Task: estimate the r2SCAN+U fit to orders result for Li<sub>3</sub>NiMn<sub>2</sub>F<sub>12</sub> (lithium nickel manganese fluoride) (space group No. 109) (transition: Néel).
Answer: mean-field Néel temperature T_N from energy mapping 62 K, paramagnetic Curie temperature θ<sub>p</sub> by total-energy mapping of magnetic orders -18 K, width of the magnon spectrum from mapping the energies of magnetic orders onto a spin model 19 meV and spin-wave speed c from a spin model fitted to the energies of magnetic orderings 0.9 km/s

Task: estimate the a learned potential, which relaxed it where DFT didn't result for BAsO<sub>3</sub> (space group No. 57).
Answer: relaxed volume (MLIP only) 12.29 A^3/atom, formation energy ΔE<sub>f</sub> predicted by a machine-learned interatomic potential (MLIP) for its own relaxed structure -1.959 eV per atom and E<sub>hull</sub> (ML potential only, no DFT relaxation) 75 meV/atom

Task: estimate the r2SCAN+D4 result for LiAgTe<sub>2</sub>F<sub>10</sub> (space group No. 5).
Answer: net magnetization 0.00 μB per atom

Task: estimate the PBE result for Be<sub>2</sub>SiC<sub>2</sub> (space group No. 186).
Answer: formation energy from the elements -0.10 eV per atom

Task: estimate the PBE result for Tl<sub>2</sub>PdCl<sub>4</sub> (thallium palladium chloride) (space group No. 123).
Answer: mass per unit volume 4.77 g/cc, E<sub>compound</sub> − E<sub>competing</sub> phases -25 meV/atom and crystal binding energy relative to isolated atoms 2.80 eV per atom

Q: What does r2SCAN give for Y6Fe14Co8Al (space group Fm-3m)?
A: The formation energy from the elements is -0.10 eV per atom.

Q: What does r2SCAN give for perovskite yttrium orthochromite?
A: The formation energy from the elements is -3.21 eV per atom.

Task: estimate the r2SCAN+rVV10 result for HgAu<sub>2</sub>SiTe<sub>4</sub> (space group No. 82).
Answer: mass per unit volume 7.74 g/cc, E<sub>compound</sub> − E<sub>competing</sub> phases 77 meV/atom and crystal binding energy relative to isolated atoms 2.93 eV per atom